Calculations on the reaction O-Zr(NMe2)(OH)2* + H2O → O-Zr(OH)3* + HNMe2 (co-reactant's ligand exchange; following O-H* + Zr(NMe2)4 → O-Zr(NMe2)3* + HNMe2 and then O-Zr(NMe2)3* + H2O → O-Zr(NMe2)2(OH)* + HNMe2 and then O-Zr(NMe2)2(OH)* + H2O → O-Zr(NMe2)(OH)2* + HNMe2; the grafted Zr is bonded to one O and one OH of the surface) on α-cristobalite SiO2(101) with a single-silanol surface concentration of 4.9 × 10¹⁴ cm⁻² (cell area 1.63 nm²) with r2SCAN+rVV10 (remark: not checked against measurements) yield an initial-state adsorption energy ΔE_ads (negative if energetically favourable) of -0.89 eV, a ΔE_rxn (separated reactants → separated products) of -0.54 eV, a ΔE (separated reactants → adsorbed products, before desorption) of -1.60 eV and an energy cost of releasing the product molecule from the surface into the gas phase of 1.06 eV.